Computed values

Calculations on a neutral missing barium atom (V_{Ba}) in cubic perovskite BaMoO3 (vs. pure elements, 40 atoms/cell) with DFT-LDA (remark: doubtful: it includes the strain energy of another functional's geometry) yield a formation energy of 4.43 eV.